Simulation summary

(010)-oriented Ga$_5$AlAs$_6$ surface in Cm, 12.2-Å-thick slab by HSE06@PBE → calculated band gap 1.57 eV
VNbO$_4$ in P2$_1$/c by PBE → calculated band gap 0.00 eV
Hg2SeTe in P3m1, (11-20) surface, 4.4 Å film by LDA → calculated band gap 1.47 eV
Hf$_2$ZrS$_4$TeSe in Cm by vdW-DF-C09 → calculated band gap 0.31 eV
silicon(IV) oxide (SiO$_2$) in I$\bar{4}$ by optB88-vdW → calculated band gap 6.16 eV [observed: SiO2 (amorphous, fused silica): band gap = 9.0 eV (298 K)]
NiAs-type PtSb by PBEsol → calculated band gap 0.00 eV [observed: band gap = 0 eV (B8_1, a metal, no gap)]
GeSi2 in C2/m by PBE → calculated band gap 0.57 eV
ReGe$_2$ in C2/m by PBEsol → calculated band gap 0.00 eV